## monoclinic GaAl2N2P (P21)
DFT (LDA) results
remark: doubtful
reciprocal of the direction-averaged inverse hole effective mass: 0.530 m₀

## NaScS2 (P-3m1)
DFT (LDA) results
reciprocal of the direction-averaged inverse hole effective mass: 0.462 m₀

## rhombohedral Mg2In2O5 (R3m)
DFT-PBEsol results
remark: doubtful
reciprocal of the direction-averaged inverse hole effective mass: 3.327 m₀

## RbTlPdF3Br (Pm)
GAM results
remark: doubtful
reciprocal of the direction-averaged inverse hole effective mass: 2.530 m₀

## Ca2AlVO6 (Fm-3m)
AM05 results
reciprocal of the direction-averaged inverse hole effective mass: 1.049 m₀

## AuZrPO5 (C2/c)
r2SCAN+D3(BJ) results
remark: doubtful
reciprocal of the direction-averaged inverse hole effective mass: 3.067 m₀

## monoclinic Ba2Er2O5 (C2/m)
DFT-HSE06 results
reciprocal of the direction-averaged inverse hole effective mass: 1.254 m₀
maximum spin magnetic moment on a single atom: 2.966 Bohr magnetons

## triclinic Mg2Zn3CdO6 (P1)
DFT-PBEsol results
reciprocal of the direction-averaged inverse hole effective mass: 0.779 m₀
Hill-averaged shear modulus GH: 35.97 GPa
E_VRH: 98.63 GPa
highest Γ-point phonon frequency of the simulation cell: 552.8 1/cm
MgZn2O3–MgCd2O3 mixing energy (Cc endmembers as reference): 9.779 meV per atom
isotropic Poisson ratio (VRH): 0.371